{"compound": "HfTe₅", "space_group": "No. 63", "system": "for T = 600 K", "method": "r2SCAN+rVV10", "median v_g (heat carriers, lowest-κ direction) [km s⁻¹]": 1.4, "median heat-carrier lifetime in the least thermally conductive direction [ps]": 35}
{"compound": "ScHBrCl", "space_group": "No. 186", "system": "for T = 300 K", "method": "r2SCAN+rVV10", "median v_g (heat carriers, lowest-κ direction) [km s⁻¹]": 1.8, "median heat-carrier lifetime in the least thermally conductive direction [ps]": 25}
{"compound": "RbAlF₄", "space_group": "No. 59", "system": "for T = 300 K", "method": "DFT-r2SCAN", "median v_g (heat carriers, lowest-κ direction) [km s⁻¹]": 1.7, "median heat-carrier lifetime in the least thermally conductive direction [ps]": 1.5}
{"compound": "Cr2S3", "space_group": "P21/m", "system": "at 300 K", "method": "DFT-r2SCAN", "median v_g (heat carriers, lowest-κ direction) [km s⁻¹]": 2.1, "median heat-carrier lifetime in the least thermally conductive direction [ps]": 29}
{"compound": "VP₂S₆", "space_group": "No. 1", "system": "for T = 600 K", "method": "r2SCAN+rVV10", "median group velocity of heat-carrying phonons along the direction of highest thermal conductivity [km s⁻¹]": 2.7, "median phonon lifetime (heat-carrying modes, κ_max direction) [ps]": 7.0}
{"compound": "ottemannite Sn₂S₃", "system": "for T = 300 K", "method": "r2SCAN+rVV10", "median group velocity of heat-carrying phonons along the direction of highest thermal conductivity [km s⁻¹]": 1.7, "median phonon lifetime (heat-carrying modes, κ_max direction) [ps]": 6.8}
{"compound": "PtSe₂", "space_group": "No. 166", "system": "for T = 300 K", "method": "r2SCAN+rVV10", "median v_g (heat carriers, lowest-κ direction) [km s⁻¹]": 0.70, "median heat-carrier lifetime in the least thermally conductive direction [ps]": 67}
{"compound": "LaV3O9", "space_group": "P21/m", "system": "at 600 K", "method": "DFT-r2SCAN", "median group velocity of heat-carrying phonons along the direction of highest thermal conductivity [km s⁻¹]": 2.0, "median phonon lifetime (heat-carrying modes, κ_max direction) [ps]": 0.61}
{"compound": "BaAu₂GeSe₄", "space_group": "No. 23", "system": "for T = 300 K", "method": "r2SCAN+rVV10", "median group velocity of heat-carrying phonons along the direction of highest thermal conductivity [km s⁻¹]": 0.95, "median phonon lifetime (heat-carrying modes, κ_max direction) [ps]": 8.3}
{"compound": "1T-HfS2", "space_group": "P-3m1", "system": "at 600 K", "method": "r2SCAN+rVV10", "median group velocity of heat-carrying phonons along the direction of highest thermal conductivity [km s⁻¹]": 2.6, "median phonon lifetime (heat-carrying modes, κ_max direction) [ps]": 11}
{"compound": "BaSr₂In₆O₁₂", "space_group": "No. 174", "system": "for T = 300 K", "method": "DFT-r2SCAN", "median group velocity of heat-carrying phonons along the direction of highest thermal conductivity [km s⁻¹]": 2.1, "median phonon lifetime (heat-carrying modes, κ_max direction) [ps]": 4.8}
{"compound": "MgPTe₃", "space_group": "No. 12", "system": "for T = 600 K", "method": "r2SCAN+rVV10", "median v_g (heat carriers, lowest-κ direction) [km s⁻¹]": 1.2, "median heat-carrier lifetime in the least thermally conductive direction [ps]": 19}